Simulation summary

crystal, space group, case, theory, result
MgAc₂SiN₄, Pnma, -, r2SCAN+rVV10, formation energy -1.4 eV per atom
CuAlMo2O8, P-1, -, HSE06, calculated band gap 3.8 eV
Sc9GaN9, P4/mmm, -, r²SCAN, volume 12 Å³ per atom
NaSn8Ge22MoTe32, Cm, (110) surface, r2SCAN+rVV10, surface energy 0.3 J/m²
TaCu₁₆Gd₇O₃₂, C2, -, r2SCAN+U, shear modulus 67 GPa; Young's modulus 178 GPa
ZnBe2Te3, Cc, -, r2SCAN+rVV10, shear modulus 36 GPa; Young's modulus 89 GPa
KNaPb4Bi2Se4S4, P2/m, -, r²SCAN, volume 28 Å³ per atom
BeReCN, P6₃mc, -, r²SCAN, electronic permittivity by r2SCAN 12.53
Pd₃YBa₂, Cmcm, -, r²SCAN, net magnetic moment 0.0 μB per atom
FeNi₁₁Ca₄O₁₆, P1, -, r2SCAN+U, bulk modulus 172 GPa
TiRaO₃ (210), Pm-3m, -, r2SCAN+rVV10, surface energy 0.9 J/m²
Na7BiS2, I41md, -, r2SCAN+rVV10, net magnetic moment 0.0 μB per atom